At the PBEsol+DMFT at 600 K, paramagnetic level, V2SiO4 (Fd-3m) (double counting: following, bands: pbesol, kelvin: 600) shows a paramagnetic DFT+DMFT gap of 2.2 eV, a largest persistent on-site moment along one axis in the paramagnetic DMFT solution of 2.87 μ_B and a largest DMFT instantaneous local moment m_inst along the spin quantisation axis of 2.96 μ_B.